{"compound": "a-In-Ga-Zn-O (In:Ga:Zn = 5:1:6) containing an H_i defect", "method": "r2SCAN", "remark": "a learned potential made the glass; not checked against measurements; the RPA puts such levels lower in energy", "standard deviation σ of the site-resolved (+1/-1) charge-state transition levels (hydride centers only at charge -1) [eV]": 0.15}
{"compound": "Ti(OMe)4 adsorbed on TiN(111), with a full layer of NH in the places of the next N", "system": "molecular adsorption, coverage 1.08 nm⁻²", "method": "r2SCAN+rVV10", "remark": "an idealized termination", "minimum H-bond length, surface N-H···O (H···acceptor distance) [Å]": 2.13, "largest Δr(Ti–O) upon adsorption [Å]": 0.012}
{"compound": "Pca2₁ Hf0.5Zr0.5O2 with 6.25% Ce on the cation sites", "system": "(001) thin film, in-plane biaxial strain +1%, one Hf15Zr15Ce2O64 quasirandom supercell, homogeneous ferroelectric switching along the polar/spacer layer-exchange path", "method": "r2SCAN+rVV10", "cell volume per cation at the saddle point [Å3]": 34.53, "calculated band gap Eg (at the transition state) [eV]": 2.61}
{"compound": "P21/c HfO2 with 18.8% of the cations replaced by Si", "system": "zero external stress, random alloy modelled by one Hf26Si6O64 SQS", "method": "r2SCAN+rVV10", "remark": "the monoclinic phase is strongly distorted", "lattice angle β [°]": 98.2, "V/N_cation [Å3]": 33.00}
{"compound": "P6_3mc ZnO with a substitutional H_O concentration of 8.8×10²⁰ cm⁻³ (2.08% of O sites)", "system": "neutral dopants in a periodic supercell, lattice constants fixed at the undoped r2SCAN values, 3m site symmetry, without SOC", "method": "TASK on r2SCAN geometries", "remark": "not checked against measurements; another form is close in energy, and other methods may prefer it", "rms electron–impurity matrix element times supercell volume at momentum transfer 0.60 Å⁻¹, 1.05 eV from the band edge [eV Å³]": 160}
{"compound": "amorphous In-Ga-Zn oxide (In:Ga:Zn = 1:1:4)", "system": "In atom (with a share of the trapped electrons; neighbours O at 2.07, 2.15 and 2.42 Å; nearest metal Zn at 2.80 Å; 2.72 Å from the defect) at interstitial H (charge -1; as a hydroxyl; nearest metals Zn at 2.5 Å, Zn at 2.6 Å, In at 2.7 Å, In at 2.8 Å and Zn at 2.9 Å)", "method": "HSE06 on r2SCAN geometries", "remark": "such values missed their lab check, which had only other elements; a learned potential made the glass; it may ionize in a larger cell; metals trap two of the electrons, and in HSE06 such forms are almost never as stable as charge +1", "C_Q (e²qQ/h) of ¹¹⁵In [MHz]": -461, "electric field gradient asymmetry parameter": 0.58}
{"compound": "antiparallel bilayer of SnS2 on GaSe sliding from AbbA BaC to AbbA CbA stacking", "system": "registry given bottom first, anions in caps, strained to a shared lattice constant a", "method": "r2SCAN+rVV10", "remark": "not checked against measurements", "lattice constant a [Å]": 3.704, "biaxial lattice strain on GaSe [%]": -1.26, "biaxial lattice strain on SnS2 [%]": 1.33, "change in the electrostatic potential rise from the vacuum below to the vacuum above [mV]": 10.3, "reversible 2D polarisation P⊥ (half the absolute change in perpendicular dipole moment per unit area) [pC/m]": 0.045, "interlayer binding energy (in AbbA BaC stacking) [meV/Å²]": 15.28}
{"compound": "non-crystalline In-Zn oxide of metal composition In:Zn = 1:1", "system": "Zn atom (bonded to 4 O; 2.81 Å from the defect) at an O vacancy holding one H (charge +1; as H on metal; the missing O was bonded to 3 In and 1 Zn; nearest metals In at 2.0 Å, In at 2.3 Å, In at 2.5 Å, Zn at 2.6 Å and Zn at 2.6 Å)", "method": "LAK on r2SCAN geometries", "remark": "such values missed their lab check; a learned potential made the glass", "nuclear quadrupole coupling constant C_Q of ⁶⁷Zn [MHz]": -20.7}
{"compound": "NH3* dissociation to NH2* + H* over Si-terminated TiSi(210) (lattice constants b < c < a)", "method": "r2SCAN+rVV10//rev-vdW-DF2", "remark": "not checked against measurements", "reaction energy for separately adsorbed reactants and products [eV]": 0.27}
{"compound": "amorphous SiOCN with 11% H (modelled as Si40O40N18C10H14)", "system": "one NH3 molecule", "method": "transition-state theory on PBE0-D3(BJ) on r2SCAN+rVV10 geometries", "remark": "not checked against measurements; the glass is a bond-switching model; may hold only below about 10^1 Pa; uncertain by an order of magnitude or more; a real film may be far more permeable", "dilute-gas permeability at 25 °C (log10 of the value in mol/(m s Pa), median of 5 cells)": -23.6}
{"compound": "perovskite LaScO3", "system": "(001) film at -2% biaxial strain, space group P21/m, pseudocubic axes a ≤ b", "method": "PBEsol on r2SCAN+rVV10 geometries", "remark": "not checked against measurements", "⟨Z*aa⟩ of La [e]": 4.28, "average Born dynamical charge of La along b [e]": 3.98, "average c-axis Born charge of lanthanum [e]": 4.37, "⟨Z*aa⟩ of Sc [e]": 4.14, "average Born dynamical charge of Sc along b [e]": 4.09, "average c-axis Born charge of scandium [e]": 3.95}
{"compound": "amorphous mixed oxide of indium, gallium and zinc in the atomic proportions 3:1:2", "system": "In atom (bonded to 6 O at 2.09 to 2.26 Å), quenched, defect-free, sample ID 2", "method": "LAK on r2SCAN geometries", "remark": "such values missed their lab check, which had only other elements; a learned potential made the glass; the sign means little, as η is near 1", "C_Q (e²qQ/h) of ¹¹⁵In [MHz]": 121}
{"compound": "neutral Ar atom interacting with a neutral Sb atom in vacuum", "system": "energetically lowest electronic state obtained", "method": "scalar-relativistic r2SCAN", "highest occupied orbital eigenvalue εH at 0.6 Å [eV]": -3.00, "highest occupied orbital eigenvalue εH at 0.7 Å [eV]": -3.69, "highest occupied orbital eigenvalue εH at 0.8 Å [eV]": -3.19, "highest occupied orbital eigenvalue εH at 0.9 Å [eV]": -3.37, "highest occupied orbital eigenvalue εH at 1 Å [eV]": -3.40, "highest occupied orbital eigenvalue εH at 1.1 Å [eV]": -3.39}
{"compound": "ordered Hf0.5Zr0.5O2", "space_group": "Pc", "system": "H–Sc complex (H_i–Sc_Hf), polar orthorhombic phase, Hf and Zr in alternate (001) planes, charge 0, C1 symmetry, local vibrational mode: the 3rd highest of 3, a bend or wag of H across its bond to O", "method": "PBEsol at r2SCAN's lattice", "remark": "may lie within the host's longitudinal optical band", "vibrational frequency in the harmonic approximation [1/cm]": 773}
{"compound": "alpha-quartz SiO2", "space_group": "P3221", "system": "O–O complex (O_i–O_i), charge -1, spin 1/2, about C1 symmetry, nucleus: O with 2 Si at 1.60 to 1.61 Å, 2.63 Å from the atom with the most spin", "method": "r2SCAN on HSE06 geometries", "¹⁷O quadrupole coupling constant [MHz]": -5.49, "Voronoi atomic spin population ρ [electrons]": 0.008}
{"compound": "a-Al2O3 with a surface OH coverage of 7.2 per nm²", "system": "WCl5 adsorbed on a full inhibitor layer of (dimethylamino)trimethylsilane (bound by SiMe3(NMe2) + H* → SiC3H9* + C2H7N; 2.7 per nm²), 1.11 nm² slab cell, gas phase at 10 Pa", "method": "transition-state theory on rev-vdW-DF2//r2SCAN+rVV10", "remark": "not checked against measurements; one patch of a glass that a learned potential made; the slab has a lower form; with estimated vibrations", "log10 of the equilibrium fractional coverage by the intact molecule at 400 °C, ignoring reactions": -9.5}